First-principles data

Task: estimate the DFT-PBEsol result for Mg3O4Zn [R-3m] (ε_[0001] = +0.5%, uniaxial).
Answer: V/N 9.6 Å3/atom

Task: estimate the PET-OMAD-S (machine-learned potential) result for Al4Pt [Ccce].
Answer: V/N 17.3 Å3/atom